formula & space group & system & method & remark & minimum principal component of the elastic dipole tensor, charge state +1, Fermi level at the valence band maximum (positive for expansion) [eV] & middle principal elastic dipole moment at charge +1, Fermi level at VBM (sign convention: positive expands the crystal) [eV] & highest elastic dipole principal value for the defect with charge +1, Fermi level at the top of the valence band (expansion positive) [eV] \\
\hline
beta-gallium(III) oxide & C2/m, monoclinic & Zr(Ga)-O(i), minimum-energy configuration at every charge state & r2SCAN meta-GGA & not checked against measurements & 14.1 & 18.1 & 20.5 \\
diamond cubic Si & Fd-3m & In on Si's site next to Te on Si's site, in its lowest form at each charge & r2SCAN meta-GGA & - & 13.3 & 15.4 & 15.4 \\